First-principles data

- surface reaction CCHCHCHCCH$_2$CH$_2$CO* + O* ⟶ CCHCHCHCCHCH$_2$CO* + OH* on the Rh(111) slab: rev-vdW-DF2 (remark: not checked against measurements) Δ$_r$E for separately adsorbed species 0.20 eV
- 4H-silicon carbide (space group P6$_3$mc, No. 186), carbon–silicon divacancy (V$_{\mathrm{C}}$–V$_{\mathrm{Si}}$), 4H polytype, charge 0, spin 1, on the hexagonal site of Si and the quasi-cubic site of C, about Cs symmetry, nucleus: Si with 4 C at 1.83 to 1.91 Å, 1.83 Å from the atom with the most spin, mean of 2 alike, the 3rd highest in isotropic coupling's size of 3 such: DD-PBE0 on HSE06 geometries (remark: the ground state is unsure; the isotropic part lacks core polarization) Fermi-contact hyperfine coupling a for silicon-29 8.09 MHz, ²⁹Si anisotropic hyperfine parameter b (with A∥ = a + 2b) -0.55 MHz
- gaseous [(CuCl)2]⁺, doublet, cation of: copper monochloride dimer: ωB97X-D3(BJ) zero-point energy 0.088 eV
- Σ35 (513)[11-2] symmetric tilt grain boundary in L12 Al3Sc: RPBE (remark: not checked against measurements) W$_{sep}$ 1.91 J/m2
- wurtzite CdSe (space group P63mc), P on Cd's site, with the pure elements as reservoirs: r2SCAN+rVV10 with HSE06 band edges (remark: not checked against measurements) midgap formation energy 2.83 eV, stable charge state q at midgap E$_F$ 1 e
- intact Hf–O bond near the amorphous HfO$_2$/amorphous InGa$_3$Zn$_2$O$_8$ interface, 1.6 Å into the amorphous HfO2 from interface 2, total charge 0, reaction: Hf-O + H2 → Hf-H + H-O: r2SCAN+rVV10 + transition-state theory with a kT/h prefactor (remark: one path at one site in one model; not checked against measurements) log10 of the zero-point-energy-corrected forward reaction frequency in Hz (s⁻¹) at 125 °C 2.1, log10 of the zero-point-energy-corrected forward reaction frequency in Hz (s⁻¹) at 400 °C 6.7, log10(k$_{reverse}$ [s⁻¹]) at 125 °C, incl. ZPE 10.5, log10(k$_{reverse}$ [s⁻¹]) at 400 °C, incl. ZPE 11.7
- gas-phase dissociative ionization e⁻ + Rh(Me-amd)(CO) → Rh(CO) + Me-amd⁺ (rearranged) + 2 e⁻, Me-amd: N,N'-dimethylacetamidinato: ωB97M-V//ωB97X-D3(BJ) (remark: not checked against measurements) thermochemical onset at 0 K 11.20 eV
- loss of one H atom from adsorbed CH$_2$CH to the Al/Ni-terminated NiAl(110) surface, leaving CH$_2$C* and H*: harmonic transition-state theory on RPBE//rev-vdW-DF2 lg(k$_{fwd}$/s⁻¹) at 200 °C 8.4, lg(k$_{fwd}$/s⁻¹) at 300 °C 9.2, lg(k$_{fwd}$/s⁻¹) at 400 °C 9.9, log10 of the site-normalized backward rate constant in s⁻¹ at unit coverages, 300 °C 7.7
- a free-standing (101) film of 8 cation layers cut from polar orthorhombic (Pca21) ZrO2, polar axis c, with 3 HF taken up on each face per 37 Å² cell: LDA on r2SCAN+rVV10 geometries (remark: not checked against measurements; it may have no barrier to the lower form; sensitive to the arrangement of H; only metastable) vacuum level difference between the polar faces (positive minus negative) -2.04 eV
- a-HfO$_2$ (6.7 OH/nm²), tetrakis(dimethylamido)hafnium adsorbed on a full inhibitor layer of hexanethiol (bound by HexSH + OH* → C6H13S* + H2O; 4.2 per nm²), surface cell area 1.19 nm²: r2SCAN+rVV10 (remark: one patch of a glass that a learned potential made) shortest H(molecule)–H(inhibitor) distance 2.05 Å, height of the precursor's Hf relative to the undisturbed layer's topmost non-H atom 1.2 Å, total Bader charge of the adsorbed molecule 0.01 e
- polar o-HfO$_2$ with 3.12% of the cations replaced by Sr and 1.56% of the O sites left vacant as compensation, (111) film, ε$_{xx}$ = ε$_{yy}$ = +1%, single SQS cell (Hf$_{31}$SrO$_{63}$): HSE06 on r2SCAN+rVV10 geometries (remark: not checked against measurements) calculated band gap (counting any defect levels) 5.29 eV
- rs-GaN doped with 6.25 cat.% Be and compensated by V_N on 2.08% of the N sites, fully relaxed Ga$_{45}$Be$_3$N$_{47}$ supercell, one special quasi-random structure: HSE06 on r2SCAN+rVV10 geometries (remark: the same calculation in r2SCAN+rVV10 missed its lab check) relative energy with respect to the wurtzite phase 878.7 meV per formula unit
- amorphous InGaZnO4, O atom (bonded to 1 In, 1 Ga and 2 Zn; 2.61 Å from the defect) at an O vacancy holding one H (charge -1; as H on metal; the missing O was bonded to 1 In, 2 Ga and 1 Zn; nearest metals Ga at 2.0 Å, Zn at 2.0 Å, Ga at 2.2 Å, In at 2.4 Å and Zn at 3.3 Å): LAK on r2SCAN geometries (remark: such values missed their lab check; a learned potential made the glass; it may ionize in a larger cell; metals trap two of the electrons, and in HSE06 such forms are almost never as stable as charge +1) nuclear quadrupole coupling constant C_Q of ¹⁷O 3.56 MHz
- one Ta atom on free-standing monolayer 1T-PtSe2 with one Se vacancy in the upper face, at the transition state for passing through: r2SCAN+rVV10 deformation energy of the sheet 1.91 eV
- a-MoO$_3$ surface (4.1 OH nm⁻²) representing the native oxide of molybdenum, reaction O-H* + Hf(MeCp)2Me(OMe) → O-Hf(MeCp)2Me* + MeOH (Hf(MeCp)2Me(OMe) = methoxo(methyl)bis(methylcyclopentadienyl)hafnium), surface cell area 1.46 nm²: HSE06-D3(BJ)//r2SCAN+rVV10 (remark: r2SCAN+rVV10 missed its lab check on barriers; a lower, reacted state exists; an electron probably moves on adsorption; from a constrained structure, not a true saddle; one patch of a glass that a learned potential made) activation barrier relative to the adsorbed state 0.10 eV
- In-Zn-O in the amorphous phase (In:Zn at. ratio 1:3), O atom (bonded to 1 In and 3 Zn at 1.92 to 2.16 Å), quenched sample no. 2, free of defects: r2SCAN with semicore states (remark: such values missed their lab check; a learned potential made the glass) nuclear quadrupole coupling constant C_Q of ¹⁷O -1.00 MHz
- zinc blende GeSi, germanium-site beryllium (Be$_{\mathrm{Ge}}$), ordered structure, -2 charge state, electron-phonon scattering neglected: r2SCAN + T-matrix and Boltzmann transport (remark: this method missed its lab check on dopants that give free carriers; the real, disordered material conducts heat much less well) k$_L$ (300 K, defect conc. 1e17 cm⁻³) 128 W/(m·K), κ$_{lat}$(300 K) at a defect concentration of 1×10¹⁸ cm⁻³ 127 W/(m·K), lattice thermal conductivity (LTC) with 1 × 10^19 defects/cm^3 at T = 300 K 118 W/(m·K), lattice thermal conductivity (LTC) with 1 × 10^20 defects/cm^3 at T = 300 K 78.6 W/(m·K), lattice part of the thermal conductivity at 300 K with 1 × 10²¹ defects per cm³ 28.8 W/(m·K)
- bond scission of adsorbed AlH$_2$I that gives AlHI* and H* on copper (111): r2SCAN+rVV10//rev-vdW-DF2 (remark: this method puts whole depositions too far uphill; an adsorbate has partly split) Δ$_r$E for separately adsorbed species -0.11 eV
- WOI_ads → WI_ads + O_ads on silicon-terminated tetragonal WSi$_2$(112): r2SCAN+rVV10//rev-vdW-DF2 (remark: the same calculation in rev-vdW-DF2 missed its lab check; the saddle has no imaginary mode on a rigid slab; the barrier may be too low, as DFT didn't follow the whole path) E$_a$ from the adsorbed reactant 1.28 eV
- amorphous Si$_3$N$_4$, surface groups: 4.3 NH$_2$/nm² + 4.3 NH/nm², reaction [C5H7O2]* + Mo(cht)(CO)3 → [C5H7O2]Mo(cht)(CO)2* + CO (Mo(cht)(CO)3 = tricarbonyl(cycloheptatriene)molybdenum) at a full inhibitor layer of acetylacetone (enol) (bound by Hacac + NH2* → C5H7O2* + NH3; 3.4 per nm²), surface cell area 1.16 nm²: optB88-vdW//r2SCAN+rVV10 (remark: not checked against measurements; its edge-sharing tetrahedra may be unusually reactive; one patch of a glass that a learned potential made; the slab has a lower form) reaction energy from the separated reactants to the adsorbed products 0.22 eV, ΔE$_{rxn}$ (separated reactants → separated products) 0.44 eV
- amorphous In-Ga-Zn oxide (In:Ga:Zn = 5:1:3), O atom (bonded to 1 Ga and 3 Zn; 3.19 Å from the defect) at an O vacancy holding one H (charge -1; as H on metal; the missing O was bonded to 1 Ga and 2 Zn; nearest metals Zn at 2.0 Å, Zn at 2.0 Å, Ga at 2.1 Å, In at 2.6 Å and Ga at 3.3 Å): DFT (r2SCAN) (remark: not checked against measurements; a learned potential made the glass; metals trap two of the electrons, and in HSE06 such forms are almost never as stable as charge +1; without the cell's charged background, about 0.2 eV higher per unit of positive charge; with the core hole its sign may differ) initial-state O 1s core-level shift (CLS) from the mean O binding energy in the defect-free film 0.68 eV, initial-state O 1s core-level binding energy shift relative to the same atom in the defect-free structure 0.11 eV
- beta-gallium oxide (space group C2/m, No. 12), gallium-site chromium (Cr$_{\mathrm{Ga}}$), Ga site type: 4 × O at mean 1.84 Å, spin polarization 1 μB at q = +2 and 2 μB at q = +1, metastable minimum used for q = +1: hybrid DFT (HSE06) (remark: such values missed their lab check) full width at half maximum of the emission band at 0 K for electron capture at charge +2 0.62 eV
- organosilicate glass (SiCOH) with CH2 as a quarter of its bridges (modelled as Si32C16O48H32), one NO molecule, at one cell's bottleneck, in a ring of 7 Si and 7 O atoms, centred 2.4 Å from the nearest atom of the undisturbed glass, closest contact N to O 2.57 Å: r2SCAN+rVV10 (remark: the glass is a bond-switching model; the search can miss sites where the gas takes an electron or reacts) jump distance 4.8 Å, max net atomic shift over the hop (glass atoms only) 0.2 Å, barrier height of that single hop above the higher of its two minima, at coarser numerical settings 0.41 eV, single-hop migration barrier from the deeper site (coarser settings) 0.52 eV
- alpha-quartz silica, silicon-site germanium next to hydrogen in an interstitial position (Ge$_{\mathrm{Si}}$–H$_{\mathrm{i}}$), q = -1: DFT (r2SCAN) O Bader charge (one atom, 1.3 Å from the defect center) -1.51 e, O Bader charge (one atom, 1.7 Å from the defect center) -1.49 e, O Bader charge (one atom, 1.8 Å from the defect center) -1.48 e, O Bader charge (one atom, 2.1 Å from the defect center) -1.51 e, Si Bader charge (one atom, 2.9 Å from the defect center) 3.25 e, average Bader charge of 2 Si atoms 3.2 Å from the defect center 3.24 e